First-principles data

crystal; space group; theory; remark; result
Sc₂InGa₂(201) slab; P4/mbm; r2SCAN; -; surface energy 1.14 J/m2
NaSn2Sb2; R-3m; r2SCAN+rVV10; -; "density 5.52 g/cm³; cohesive energy 2.93 eV/atom; states at Fermi level 0.422 per eV per atom"
Nd₄Ti₂₆N₃₉; C2/m; r2SCAN; 4f levels left out; calculated band gap 0.00 eV
Mn4NiSb4; P63/mmc; r2SCAN; -; magnetic moment 1.65 μB/atom
Ga₁₆RhSn₆SbO₄₀; P1; r2SCANh; -; formation energy -1.87 eV/atom
Li3Ni2; R-3m; r2SCAN; the magnetic order is undecided; magnetic moment 0.11 μB/atom
RaHfN2; P4/nmm; r2SCAN; -; bulk modulus 103 GPa
KZn₄P₃(010) slab; Cmcm; r2SCAN; -; ionization potential 3.51 eV